Computed values

r2SCAN meta-GGA run on Σ5 (210)[001] symmetric tilt grain boundary in bcc W finished: d_min(W-W) = 2.52 Å